r2SCAN meta-GGA predicts that the (20-1) surface of La4Co2Sn5 [C2/m] (ending in half a plane of Sn over La) has a Sn surface-atom displacement along the outward normal, referenced to the slab center of -0.28 Å.

HSE06 hybrid DFT gives the Si-vacancy pair (Si_{Ga}–V_{N}) in wurtzite GaN [P6₃mc, no. 186] (remark: Si_Ga–v_N(+4) may not be converged; shallow levels aren't counted) an upper limit of the stable charge-state range of 4 e.

HSE06 hybrid DFT predicts that a La atom occupying a Sr lattice site in SrYF₅ [C2/c, no. 15] has a (+/0) level relative to the valence band maximum of 8.48 eV, a (+/0) level's depth below the conduction band minimum of 1.00 eV, a (0/-) level relative to the valence band maximum of 8.88 eV and a (0/-) level's depth below the conduction band minimum of 0.61 eV.

HSE06 hybrid DFT gives the In-Li pair (In_{Zn}–Li_{Zn}) in zinc-blende ZnSe [F4̄3m, no. 216] a binding energy of the complex ((In_{Zn}-Li_{Zn})× formed from In_{Zn}• + Li_{Zn}′, isolated defects minus complex) of 0.41 eV.

r2SCAN+U gives the (110) surface of CaMnSi2O6 [C2/c] (ending in O over Mn) an O surface-atom displacement along the outward normal, referenced to the slab center of -0.02 Å.

r2SCAN+rVV10 with HSE06 band edges gives Ga on Ge's site in Ge2TeSe [R3m] (site 3a at 0 0 0.17) a (0/-) level relative to the valence band maximum of 0.01 eV and a (0/-) level's depth below the conduction band minimum of 0.44 eV.

r2SCAN meta-GGA gives Sc₄SiS₂ [Cmcm, no. 63] an E_f of -1.49 eV atom⁻¹.

HSE06 hybrid DFT gives Bi₄SnS₇ (0001) [P3̄m1, no. 164] (top layer S, then Bi, S and Sn, from the bulk band edges) an ionization potential (IP) of 6.30 eV.

r2SCAN meta-GGA gives Zn₃Ta₂O₈ (110) [C2/c, no. 15] (top layer 2 O, then Zn) a surface energy σ of 0.75 J/m^2.

r2SCAN meta-GGA gives KLi₃PbO₄ (120) [P1̄, no. 2] (top layer Li, then Li, Li and 3 O, from the bulk band edges) an ionization potential (IP) of 5.29 eV.

r2SCAN with HSE06 band edges gives an O atom occupying a P lattice site in Be₂Si₂AsP₃ [C2, no. 5] (site 2b at 0 0.23 0.5) a (+/0) level relative to the valence band maximum of 1.12 eV, a (+/0) level's depth below the conduction band minimum of 0.56 eV, a (0/-) level relative to the valence band maximum of 1.37 eV and a (0/-) level's depth below the conduction band minimum of 0.31 eV.

r2SCAN+rVV10 gives GaAl₃Sb₄ (100) [P4̄3m, no. 215] (top layer half a layer of Al, then 2 Sb) a mean in-plane tensile surface stress of 1.1 N/m.

HSE06 hybrid DFT gives the (010) surface of α-Ga4GeO8 [C2/m] (ending in Ga4GeO8 over Ga4GeO8, from the bulk band edges) an ionization potential (IP) of 8.11 eV.

HSE06 hybrid DFT predicts that the Ta vacancy in NaTa₃O₈ [Ibam, no. 72] (site 8j at 0.24 0.26 0) (remark: further charges may be stable) has a (-/5-) level relative to the valence band maximum of 2.44 eV and a (-/5-) level's depth below the conduction band minimum of 1.79 eV.

r2SCAN with HSE06 band edges gives a N atom occupying a S lattice site in MgHgZn₂S₄ [I4̄2m, no. 121] (remark: further charges may be stable) a (3+/+) level relative to the valence band maximum of 0.35 eV, a (3+/+) level's depth below the conduction band minimum of 2.33 eV, a (+/-) level relative to the valence band maximum of 0.58 eV and a (+/-) level's depth below the conduction band minimum of 2.09 eV.

HSE06 hybrid DFT predicts that the Si vacancy in 2H-SiC [P6₃mc, no. 186] has an emission FWHM at 300 K for electron capture in charge state +2 of 0.40 eV.

r2SCAN with HSE06 band edges predicts that a Li atom occupying a Zn lattice site in Zn₂BeO₃ [Imm2, no. 44] (in the growth that favours it most) (remark: further charges may be stable) has a midgap formation energy of 0.23 eV.

HSE06 hybrid DFT predicts that the (001) facet of lisiguangite (BiCuPtS₃) (top layer Cu, then 2 S, from the bulk band edges) has an E_vac − E_CBM of 4.26 eV.

r2SCAN+rVV10 with HSE06 band edges gives a native Cd interstitial in Cd₂ZnTe₃ [Cc, no. 9] (in the growth that favours it most) (remark: further charges may be stable) a defect formation energy at the valence band maximum (q = +2) of -0.31 eV, a defect formation energy at the valence band maximum (q = +1) of 1.02 eV and a defect formation energy at the valence band maximum (q = 0) of 2.42 eV.

r2SCAN meta-GGA predicts that the (001) surface of Sr2SiO4 [Fddd] (ending in 2 O over Sr2Si) has an O surface-atom displacement along the outward normal, referenced to the slab center of -0.11 Å.

r2SCAN with HSE06 band edges gives an Y-on-Ru antisite in NaYRuH₆ [F4̄3m, no. 216] (remark: further charges may be stable) a no. of unpaired e⁻ (charge +1) of 0.00 and a no. of unpaired e⁻ (charge 0) of 1.

r2SCAN+rVV10 gives SrZrBr₆ [C2/m, no. 12] a repeat distance per layer in the bulk of 5.71 Å and a shortest interlayer contact distance d_min of 3.84 Å.

r2SCAN with HSE06 band edges predicts that F on O's site in wolframite-type MgMoO4 [P2/c] (site 4g at 0.28 0.39 0.06) (remark: further charges may be stable) has a full width at half maximum of the emission band at 300 K for hole capture at charge 0 of 0.65 eV.

r2SCAN+rVV10 with HSE06 band edges gives interstitial S in perovskite BaZrS3 [Pnma] (in the growth that favours it most) (remark: further charges may be stable) a defect formation energy at the valence band maximum (q = +4) of -1.44 eV, a defect formation energy at the valence band maximum (q = +3) of -0.96 eV, a defect formation energy at the valence band maximum (q = +2) of -0.53 eV, a defect formation energy at the valence band maximum (q = +1) of 0.49 eV, a defect formation energy at the valence band maximum (q = 0) of 0.95 eV and a defect formation energy at the valence band maximum (q = -1) of 3.36 eV.